Calculated properties

GW (G₀W₀@PBE) run on zirconium sulfide (ZrS₂) in #164, biaxially strained by -2.25% in the (0001) plane, cell otherwise fixed finished: calculated energy band gap = 1.2 eV; vs measured: unstrained ZrS2 (C6, P-3m1): band gap 1.68 eV (indirect)